Calculated properties

solid Al2(C9H10NO)2(Me)4 (C9H10NO has SMILES [O-]C1CCCc2cccnc21), molecular crystal, space group C2, 1 formula unit per primitive cell, an ordered model of a disordered crystal / rev-vdW-DF2 / mean Al-N bond length: 2.141 Å / mean Al-O bond length: 1.923 Å / mean Al-C bond length: 2.001 Å / shortest intermolecular C-H contact: 2.68 Å / shortest intermolecular H-H contact: 2.21 Å / shortest intermolecular N-H contact: 2.85 Å
solid Al(C11H22N3Si2)(Me)2 (C11H22N3Si2 has SMILES C[Si](C)(C)[N-]c1cccc(N[Si](C)(C)C)n1), P21/c molecular crystal with 4 formula units in the primitive unit cell / rev-vdW-DF2 / mean Al-N bond length: 1.955 Å / mean Al-C bond length: 1.979 Å / shortest intermolecular C-H contact: 2.63 Å / shortest intermolecular H-H contact: 2.16 Å / shortest intermolecular C-C contact: 3.32 Å / shortest intermolecular Al-C contact: 3.95 Å